Computed values

[r2SCAN on HSE06 geometries] indium gallium zinc oxide (InGaZnO4) in P2/m, F interstitial, Ga and Zn ordered in rows, charge 0, spin 1/2, about Cs symmetry, nucleus: Zn with 4 O at 1.96 to 1.99 Å, 3.53 Å from the atom with the most spin, mean of 2 alike (remark: the isotropic part lacks core polarization): isotropic hyperfine coupling constant of ⁶⁷Zn = -9.95 MHz, axial component (A∥ − A_iso)/2 of the ⁶⁷Zn hyperfine tensor = 1.08 MHz
[r2SCAN on HSE06 geometries] wurtzite ZnO in P63mc, vacancy of O next to a vacancy of Zn, charge +1, spin 1/2, about C1 symmetry, nucleus: Zn with 4 O at 1.93 to 2.00 Å, 2.0 Å from the atom with the most spin, the higher in isotropic coupling's size of 2 such (remark: the isotropic part lacks core polarization): isotropic hyperfine coupling constant of ⁶⁷Zn = -18.3 MHz, axial component (A∥ − A_iso)/2 of the ⁶⁷Zn hyperfine tensor = 2.74 MHz